crystal  symmetry  method  result
Y3Pt2Si2  Cmcm  DFT-r2SCAN  unscreened plasma energy of free electrons 3.07 eV; least unscreened plasma energy over polarisations 1.76 eV; lowest plasmon 15.48 eV; sunlight absorbed by an opaque piece 50 %; daylight through a 10 nm film 30 %; width of hyperbolic range 0.00 eV
Cu3Au-type Pt3Pb  -  DFT-r2SCAN  unscreened plasma energy of free electrons 2.15 eV; lowest plasmon 21.84 eV; sunlight absorbed by an opaque piece 42 %; daylight through a 10 nm film 7 %; mean interband ε2 from 800 to 2500 nm 21
MgRhAl11  C2/m  DFT-r2SCAN  unscreened plasma energy of free electrons 5.91 eV; least unscreened plasma energy over polarisations 4.98 eV; lowest plasmon 16.00 eV; plasmonic quality −ε1/ε2 at 633 nm 0.84; sunlight absorbed by an opaque piece 20 %; daylight through a 10 nm film 11 %
Sc2TiNiCu2Al3  Amm2  DFT-r2SCAN  unscreened plasma energy of free electrons 2.81 eV; least unscreened plasma energy over polarisations 1.31 eV; lowest plasmon 15.07 eV; plasmonic quality −ε1/ε2 at 633 nm 0.16; sunlight absorbed by an opaque piece 42 %; daylight through a 10 nm film 24 %
TiBe  Pm-3m  DFT-r2SCAN  unscreened plasma energy of free electrons 2.43 eV; lowest plasmon 5.56 eV; sunlight absorbed by an opaque piece 44 %; daylight through a 10 nm film 15 %; mean interband ε2 from 800 to 2500 nm 31
Ba2MgPtAu  P4/nmm  DFT-r2SCAN  unscreened plasma energy of free electrons 3.09 eV; least unscreened plasma energy over polarisations 1.55 eV; lowest plasmon 8.68 eV; plasmonic quality −ε1/ε2 at 633 nm 0.00; sunlight absorbed by an opaque piece 49 %; daylight through a 10 nm film 38 %
SrLa2Pt2  P4/mbm  DFT-r2SCAN  unscreened plasma energy of free electrons 2.80 eV; least unscreened plasma energy over polarisations 2.71 eV; lowest plasmon 10.66 eV; plasmonic quality −ε1/ε2 at 633 nm 0.40; sunlight absorbed by an opaque piece 44 %; daylight through a 10 nm film 40 %
Pd2Ag2Bi  C2/m  DFT-r2SCAN  unscreened plasma energy of free electrons 5.68 eV; least unscreened plasma energy over polarisations 4.53 eV; plasmonic quality −ε1/ε2 at 633 nm 0.37; sunlight absorbed by an opaque piece 36 %; daylight through a 10 nm film 28 %; width of hyperbolic range 0.00 eV
CoRh4ZnGa2  P4/mmm  DFT-r2SCAN  unscreened plasma energy of free electrons 4.32 eV; least unscreened plasma energy over polarisations 4.13 eV; lowest plasmon 19.19 eV; sunlight absorbed by an opaque piece 43 %; daylight through a 10 nm film 20 %; width of hyperbolic range 0.00 eV
La2Ni2Cu3  C2/m  DFT-r2SCAN  unscreened plasma energy of free electrons 3.28 eV; least unscreened plasma energy over polarisations 2.27 eV; lowest plasmon 11.62 eV; plasmonic quality −ε1/ε2 at 633 nm 0.10; sunlight absorbed by an opaque piece 39 %; daylight through a 10 nm film 25 %
Zr3Rh2PtAl3  P-62m  DFT-r2SCAN  unscreened plasma energy of free electrons 3.58 eV; least unscreened plasma energy over polarisations 2.13 eV; lowest plasmon 16.69 eV; sunlight absorbed by an opaque piece 43 %; daylight through a 10 nm film 17 %; width of hyperbolic range 0.00 eV
Sc2TiAuO  P4/mmm  DFT-r2SCAN  unscreened plasma energy of free electrons 2.32 eV; least unscreened plasma energy over polarisations 1.98 eV; lowest plasmon 8.86 eV; sunlight absorbed by an opaque piece 48 %; daylight through a 10 nm film 25 %; width of hyperbolic range 0.00 eV